First-principles data

| Crystal | Space group | Theory | r2SCAN high-frequency relative permittivity |
|---|---|---|---|
| BeCdSn₂P₄ | I4̄ | r2SCAN meta-GGA | 10.28 |
| InAl2P3 | Cc | r2SCAN meta-GGA | 8.01 |